Calculated properties

1. orthorhombic AgAl₂ (No. 59): r²SCAN shortest Ag–Al bond length 2.75 Å, minimum Al–Al interatomic distance 2.77 Å
2. monoclinic Pb₃Zr₂TiO₉ (No. 8): GW (G₀W₀@r2SCAN) calculated min. direct gap 4.38 eV, quasi-particle pole strength at the valence band top 0.77, quasiparticle residue at the bottom of the conduction band 0.83, calculated electronic band gap Eg with SOC included 3.91 eV, calculated Eg^dir (with SOC) 4.18 eV
3. LiAcSiO4 (Pnma): r²SCAN number of electrons in occupied 2p states per O atom 5.0, VBM-referenced center of mass of the occupied O 2p partial DOS -1.88 eV
4. orthorhombic CrCmO₃ (No. 62): r2SCAN+U shifted to the HSE06 gap refractive index at 589 nm for light polarized along a 2.28, index of refraction along b at a wavelength of 589 nm 2.26, refractive index for 589 nm light polarised parallel to the c-axis 2.28